DFT results

zinc-blende GaP (F-43m), N on P's site next to interstitial H, charge 0, spin 1/2, about C3v symmetry, nucleus: P with 4 Ga at 2.33 to 2.36 Å, 2.33 Å from the atom with the most spin, mean of 3 alike by HSE06 hybrid DFT (remark: the isotropic part lacks core polarization) -> ³¹P Fermi contact hyperfine constant 58.0 MHz, anisotropic part of the ³¹P hyperfine tensor, (A∥ − a_iso)/2 12.3 MHz
4H-silicon carbide, vanadium incorporated on the Si sublattice complexed with P incorporated on the C sublattice, 4H polytype, charge 0, spin 1, on the quasi-cubic site of C and the quasi-cubic site of Si, about C3v symmetry, nucleus: P with 3 Si at 2.15 to 2.16 Å and 1 V at 2.28 Å, part of the defect, 2.28 Å from the atom with the most spin by r2SCAN on HSE06 geometries (remark: the isotropic part lacks core polarization) -> ³¹P Fermi contact hyperfine constant -64.5 MHz, anisotropic part of the ³¹P hyperfine tensor, (A∥ − a_iso)/2 0.10 MHz
zinc-blende InP (F-43m), C on P's site next to Cd on In's site, charge -1, spin 1/2, about C3v symmetry, nucleus: P with 4 In at 2.55 to 2.61 Å, 3.93 Å from the atom with the most spin, mean of 3 alike by DD-PBE0 on HSE06 geometries (remark: the isotropic part lacks core polarization) -> ³¹P Fermi contact hyperfine constant 37.8 MHz, anisotropic part of the ³¹P hyperfine tensor, (A∥ − a_iso)/2 16.6 MHz